Computed values

With optB88-vdW//r2SCAN+rVV10, we obtain for HfCl4 adsorbed on a full inhibitor layer of butanethiol (bound by BuSH → C4H9S* + ½ H2; 5.9 per nm²) on Cu (100), bare (1.01 nm² supercell) (remark: not checked against measurements) an adsorption energy for molecular (undissociated) adsorption, negative if favourable of -0.45 eV.
Calculations on H2 adsorbed on a full inhibitor layer of 3-hexyne (bound by hexyne + H* → C6H11*; 2.7 per nm²) on amorphous MoO3 with 4.1 OH/nm² (model of the native oxide on Mo) (1.46 nm² supercell) with optB88-vdW//r2SCAN+rVV10 (remark: r2SCAN+rVV10 missed its lab check on layers' densities and losses; one patch of a glass that a learned potential made) yield an adsorption energy for molecular (undissociated) adsorption, negative if favourable of -0.15 eV.
With optB88-vdW//r2SCAN+rVV10, we obtain for tetrakis(dimethylamido)hafnium adsorbed on a full inhibitor layer of bis(dimethylamino)dimethylsilane (bound by SiMe2(NMe2)2 + H* → SiC4H12N* + C2H7N; 1.9 per nm²), less one molecule per cell, on amorphous-like RuO2 layer on Ru(0001) with 3.8 surface OH per nm² (modelling Ru's native oxide) (1.57 nm² supercell) (remark: not checked against measurements; its electronic state is in doubt; one patch of a glass that a learned potential made) an adsorption energy for molecular (undissociated) adsorption, negative if favourable of -2.13 eV.
Calculations on (1,3-cyclohexadiene)(p-cymene)ruthenium adsorbed on a full inhibitor layer of bis(dimethylamino)dimethylsilane (bound by SiMe2(NMe2)2 → SiC4H12N* + C2H6N*; 1.1 per nm²), less one molecule per cell, on pristine (100) surface of TiN (1.78 nm² supercell) with r2SCAN+rVV10 (remark: not checked against measurements) yield an adsorption energy for molecular (undissociated) adsorption, negative if favourable of -1.36 eV.
Calculations on H2 adsorbed on amorphous Si3N4 with 4.3 NH2 and 4.3 NH per nm², carrying the product of N-H* + Ru(acac)3 → N-Ru(acac)2* + Hacac (2.33 nm² supercell) with optB88-vdW//r2SCAN+rVV10 (remark: not checked against measurements; one patch of a glass that a learned potential made; the slab has a lower form) yield an adsorption energy for molecular (undissociated) adsorption, negative if favourable of -0.11 eV.
With r2SCAN+rVV10, we obtain for trimethylaluminium adsorbed on a full inhibitor layer of butanethiol (bound by BuSH → C4H9S* + ½ H2; 6.1 per nm²) on W (110), bare (1.48 nm² supercell) (remark: not checked against measurements) an adsorption energy for molecular (undissociated) adsorption, negative if favourable of -0.32 eV.
With r2SCAN+rVV10, we obtain for aniline adsorbed on bare TaN(100), cubic phase, distorted (1.54 nm² supercell) (remark: not checked against measurements; a structure isn't fully relaxed; the ideal slab's distortion is peculiar to this cell) an adsorption energy for molecular (undissociated) adsorption, negative if favourable of -2.37 eV.
Calculations on H2 adsorbed on a full inhibitor layer of aniline (bound by aniline → C6H6N* + H*; 4.5 per nm²) on clean C54-TiSi2(001) surface (1.57 nm² supercell) with optB88-vdW//r2SCAN+rVV10 (remark: r2SCAN+rVV10 missed its lab check on layers' densities and losses; the slab has a lower form) yield an adsorption energy for molecular (undissociated) adsorption, negative if favourable of -0.14 eV.
Calculations on H2O adsorbed on a full inhibitor layer of butyltrihydroxysilane (bound by Si(nBu)(OH)3 + OH* → SiC4H11O3* + H2O; 4.2 per nm²) on non-crystalline HfO2 with 6.7 surface OH groups per square nanometer (1.19 nm² supercell) with optB88-vdW//r2SCAN+rVV10 (remark: r2SCAN+rVV10 missed its lab check on layers' densities and losses; one patch of a glass that a learned potential made; the reference surface relaxed to a lower form) yield an adsorption energy for molecular (undissociated) adsorption, negative if favourable of -0.89 eV.
With ωB97M-V//r2SCAN+rVV10, we obtain for hydridodimethylaluminium adsorbed on a full inhibitor layer of (dimethylamino)trimethylsilane (bound by SiMe3(NMe2) + H* → SiC3H9* + C2H7N; 2.8 per nm²) on non-crystalline SiO2 with 4.1 surface OH groups per square nanometer (1.45 nm² supercell) (remark: not checked against measurements; one patch of a glass that a learned potential made; the slab has a lower form) an adsorption energy for molecular (undissociated) adsorption, negative if favourable of -0.92 eV.
Calculations on MoOCl4 adsorbed on H-terminated Ru(0001) with one H atom in every fcc hollow (1.01 nm² supercell) with rev-vdW-DF2//r2SCAN+rVV10 (remark: not checked against measurements; crowded by its periodic images; the adsorbed molecule is an ion) yield an adsorption energy for molecular (undissociated) adsorption, negative if favourable of -0.78 eV.
With optB88-vdW//r2SCAN+rVV10, we obtain for bis(cyclopentadienyl)ruthenium adsorbed on Co (0001), bare (0.84 nm² supercell) (remark: not checked against measurements; crowded by its periodic images; the adsorbed molecule has a nearly broken bond) an adsorption energy for molecular (undissociated) adsorption, negative if favourable of -1.24 eV.
Calculations on SiCl4 adsorbed on Si0.5Ge0.5(100)-(2×1) with the dangling bond of each dimer atom saturated by one Cl (1.22 nm² supercell) with ωB97M-V//r2SCAN+rVV10 (remark: not checked against measurements; one random arrangement of the alloy) yield an adsorption energy for molecular (undissociated) adsorption, negative if favourable of -0.32 eV.
With rev-vdW-DF2//r2SCAN+rVV10, we obtain for (tert-butylimido)tris(dimethylamido)tantalum adsorbed on a full inhibitor layer of (dimethylamino)trimethylsilane (bound by SiMe3(NMe2) → SiC5H14N* + ½ H2; 2.0 per nm²) on Mo (110), bare (1.54 nm² supercell) (remark: not checked against measurements) an adsorption energy for molecular (undissociated) adsorption, negative if favourable of -0.52 eV.
With rev-vdW-DF2//r2SCAN+rVV10, we obtain for tricarbonyl(trimethylenemethane)ruthenium adsorbed on pristine (100) surface of TiC (1.21 nm² supercell) (remark: not checked against measurements; a lower, reacted state exists) an adsorption energy for molecular (undissociated) adsorption, negative if favourable of -1.47 eV.
Calculations on tetrakis(dimethylamido)hafnium adsorbed on a full inhibitor layer of aniline (bound by aniline → C6H6N* + ½ H2; 3.0 per nm²), less one molecule per cell, on Rh (111), bare (0.99 nm² supercell) with r2SCAN+rVV10 (remark: not checked against measurements; r2SCAN+rVV10's magnetism here may be an artefact) yield an adsorption energy for molecular (undissociated) adsorption, negative if favourable of -1.44 eV.